Simulation summary

| Compound | Theory | Remark | Bond-breaking enthalpy at 298 K [kJ/mol] |
|---|---|---|---|
| the gas-phase reaction SeCl(OSiMe3) → SeCl + OSiMe3 | ωB97M(2)//PBE0-D3(BJ) | not checked against measurements | 286.8 |